DFT results

| compound | space group | system | method | remark | electron affinity χ [eV] | experiment |
|---|---|---|---|---|---|---|
| copper indium telluride (110) | I-42d, No. 122 | 4.3 Å slab | PBEsol | - | 3.68 | - |
| tantalum pentoxide (010) | Cmmm, No. 65 | 6.6 Å slab | PBE | - | 3.71 | Ta2O5 (phase not stated): electron affinity 3.3 eV |
| magnesium metasilicate (100) | C2/m, No. 12 | 15.6 Å slab | PBE+D3(BJ) | - | 3.40 | - |
| ordered Sb2Se1.5Te1.5 | Pmn21, No. 31 | 2D slab, 1L | PBE+D3(BJ) | - | 4.09 | - |
| SnGe2SSe2 (11-20) | P3m1, No. 156 | 5.9 Å slab | PBEsol | - | 4.16 | - |
| ordered Mg0.5Cd0.5Cl2 | C2/m, No. 12 | 2D slab, 2-layer | PBE+D3(BJ) | - | 3.80 | - |
| In2Te5 | Cmc21 | sheet, 1 layer | PBE+D3(BJ) | - | 3.89 | - |
| AlGaAs2 | Cm | (010) surface, 4.0 Å film | PBE+D3(BJ) | - | 3.55 | - |
| tin dioxide (0001) | P3221, No. 154 | 8.3 Å slab | HSE06@PBE | - | 5.37 | SnO2 (P42/mnm): electron affinity 4.8 eV |
| AlBN2 (11-20) | P3m1, No. 156 | 7.1 Å slab | HSEsol | - | 2.12 | - |
| aluminum monoxycarbide (11-20) | P-6m2, No. 187 | 5.2 Å slab | PBEsol | - | 3.19 | - |
| antimony trisulfide | R-3m, No. 166 | 2D slab, 3-layer | HSE06@PBE | - | 4.98 | - |
| ordered Cd0.5Zn0.5O | - | slab cut parallel to the (11-20) plane, thickness ≈ 8 Å, indices referred to the ordered cell, Hg substituted for the outermost Cd | PBE | - | 4.95 | - |
| K2NiF4-type barium orthoplumbate (001) | - | 13.3 Å slab | PBEsol | - | 2.44 | - |
| ordered Cd0.5Zn0.5S (11-20) | P3m1, No. 156 | 3.9 Å slab | PBEsol | - | 3.59 | - |
| MgZnI4 | P2/m | sheet, 1 layer | rev-vdW-DF2 | - | 4.40 | - |
| BiSbTe3 | - | neutral Bi_Sb defect in a sheet, 20-atom simulation cell | PBEsol | - | 4.37 | - |
| hawleyite (cadmium sulfide) | - | (110) surface plane, 4.2 Å slab | PBEsol | - | 3.87 | CdS (P63mc): electron affinity 4.5 eV (approximate value) |
| ordered PbS0.5Se0.5 (11-20) | R-3m, No. 166 | 8.5 Å slab | LAK | - | 3.18 | - |
| ScGaN2 | P3m1 | (11-20) surface, 5.1 Å film | PBE | - | 2.93 | - |
| PbBrI | P3m1, No. 156 | 2D slab, 1L | rev-vdW-DF2 | doubtful | 4.27 | - |
| BiSbSTe2 | R3m, No. 160 | 2D slab, 1L | r2SCAN+rVV10 | doubtful | 4.31 | - |
| NbSiC2 | P63mc | (10-10) surface, 5.5 Å film | PBEsol | - | 4.89 | - |
| chalcopyrite silver gallium telluride (110) | - | 11.1 Å slab | HSE06 | - | 3.66 | - |